Simulation summary

At the r2SCAN+rVV10 level, trigonal LiAgF6 (P-31c, no. 163) shows a formation energy from the elements of -1.45 eV atom⁻¹.

According to r2SCAN, Y2NiIn (Cmcm) has a cell volume per atom of 23.6 Å³/atom.